Calculated properties

rVV10 gives Hf2TiSe6 (R-3) a mean atomic volume of 25 A^3/atom.